DFT results

Crystal & Symmetry & Case & Theory & Remark & Result \\
\hline
IrRhTa & P6$_{3}$/mmc & - & DFT (r2SCAN) & - & EFG V$_{zz}$ (Ir) -14.3 ×10²¹ V/m²; η$_{Q}$(Ir) 0.00; abs(C$_{Q}$) for Ir 282 MHz; highest-frequency Ir NQR line 141 MHz \\
BiRa$_{2}$F$_{8}$ & Imm2 & - & r²SCAN shifted to the HSE06 gap & - & real part of the refractive index for E ∥ a at 589 nm 1.84; refractive index n along [010] at λ = 589 nm 1.97; refractive index at 589 nm for light polarized along c 1.70 \\
PuZnCd$_{2}$O$_{6}$ & R3 & - & hybrid DFT (HSE06) & - & calculated bandgap 2.57 eV \\
ordered In$_{0.75}$Al$_{0.25}$As & P$\bar{4}$3m & point defect As$_{\mathrm{Al}}$ & hybrid DFT (HSE06) & - & zero-phonon line for electron capture in charge state +2 0.56 eV; Franck–Condon shift for electron capture at charge +2 0.18 eV; average phonon energy ⟨ħω⟩ for electron trapping at a defect of charge +2 24 meV; free-to-bound emission peak (radiative electron capture, initial q = +2) 0.38 eV; free-to-bound emission linewidth at 300 K (electron capture in charge state +2) 0.23 eV \\
germanium(110) [Fd$\bar{3}$m] grown on iron diselenide (101) [Pnnm] & - & - & r²SCAN+rVV10 with HSE06 band edges & - & valence band offset of Ge with respect to FeSe$_{2}$ 0.75 eV; conduction band offset of Ge with respect to FeSe$_{2}$ -0.13 eV \\
AuCs$_{6}$H$_{3}$Br$_{2}$ & C2/m & 197Au Mössbauer spectroscopy & r²SCAN+rVV10 & - & ΔE$_{Q}$(Au) 0.28 mm/s; EFG V$_{zz}$ (Au) 2.68 ×10²¹ V/m²; η$_{Q}$(Au) 0.02 \\
IrCaP & I4$_{1}$md & - & DFT (r2SCAN) & - & abs(C$_{Q}$) for Ir 476 MHz; highest-frequency Ir NQR line 270 MHz \\
Pt$_{3}$HfSc$_{2}$Ge$_{3}$ & Amm2 & - & DFT (r2SCAN) & - & EFG V$_{zz}$ (Hf) 3.27 ×10²¹ V/m²; η$_{Q}$(Hf) 0.62 \\
CsH$_{2}$PO$_{2}$ (cesium hypophosphite) & Pnma & holes in the valence band & HSE06 with spin–orbit coupling & The holes are so heavy that they may hop rather than move in bands, which the calculation assumes & peak thermoelectric power factor per relaxation time at 600 K 13 ×10¹⁰ W/(m K² s); peak thermoelectric power factor per relaxation time at 900 K 13 ×10¹⁰ W/(m K² s) \\
Ir$_{4}$TiMg$_{3}$ & P4/mmm & 193Ir Mössbauer spectroscopy & DFT (r2SCAN) & - & ΔE$_{Q}$(Ir) -0.68 mm/s; EFG V$_{zz}$ (Ir) -4.40 ×10²¹ V/m²; η$_{Q}$(Ir) 0.05 \\
interface between amorphous Sc$_{0.8}$Ba$_{0.2}$O$_{1.4}$ and gallium nitride & - & - & r²SCAN with hybrid band edges & a learned potential made the glass; this method missed its lab check & valence band offset of GaN with respect to Sc$_{0.8}$Ba$_{0.2}$O$_{1.4}$ 0.539 eV \\
PaMn$_{2}$F$_{11}$ & C2/c & - & r²SCAN+U & - & Néel transition temperature 1.1 K \\
OsCl2F3 & P-1 & - & r²SCAN+rVV10 & - & EFG V$_{zz}$ (Os) -31.2 ×10²¹ V/m²; η$_{Q}$(Os) 0.36; abs(C$_{Q}$) for Os 649 MHz; highest-frequency Os NQR line 331 MHz \\
hexagonal antiperovskite Ba3SbN & P63/mmc & interstitial N & r²SCAN+rVV10 with HSE06 band edges & - & E(+/2+) - E$_{VBM}$ 0.26 eV \\
Pt$_{6}$MoNb & Pmm2 & - & DFT (r2SCAN) & - & η$_{Q}$(Mo) 0.62 \\
zinc-blende indium antimonide & F$\bar{4}$3m & point defect Sb$_{\mathrm{i}}$ & hybrid DFT (HSE06) & - & E(0/+) - E$_{VBM}$ 0.21 eV; E$_{CBM}$ - E(0/+) 0.15 eV \\